Computed values

K2MgH4 (I4/mmm) (+3.6% (001) biaxial strain) was studied in PBE+D3(BJ), where its E_strain equals 6.547 meV per atom and its average in-plane stress (σxx + σyy)/2 (tensile > 0) equals 1.765 GPa.

Within SevenNet-l3i5 (machine-learned potential), perovskite TiFeO3 (+2% (100) biaxial strain) (remark: not the ground state) is found to have an E_strain of 6.706 meV per atom and an average in-plane stress (σxx + σyy)/2 (tensile > 0) of 5.165 GPa.

Within PBEsol, a sheet of In2SeS (under an in-plane biaxial strain of +1.2%) is found to have an E_strain of 1.564 meV per atom and an average in-plane stress (tensile positive) of 0.875 N/m.

Mg3Al4 (C2/m) (+2% (001) biaxial strain) was studied in PBE (remark: doubtful: it includes the strain energy of another functional's geometry), where its E_strain equals -3.310 meV per atom.

Within PBEsol, In2GeSiO7 (Cm) (ε = +1.5% along [100], all other strain components zero) is found to have an E_strain of 1.329 meV per atom and a uniaxial normal stress (compression negative) of 2.769 GPa.

B2NP (R3m) (+1% (0001) biaxial strain) was studied in PET-MAD-S 1.6 (machine-learned potential), where its E_strain equals 2.460 meV per atom and its average in-plane stress (σxx + σyy)/2 (tensile > 0) equals 4.554 GPa.

Within PBEsol, Cd2Ta2O7 (Fd-3m) (+6.75% shear strain between [001] and [110]) is found to have an E_strain of 16.72 meV per atom and a τ of 6.201 GPa.

Within PET-OMat-S (machine-learned potential), CuAu-I ordered GaInAs2 (P-4m2) (-0.5% biaxial strain in the (001) plane) is found to have an E_strain of 0.327 meV per atom and an average in-plane stress (σxx + σyy)/2 (tensile > 0) of -0.399 GPa.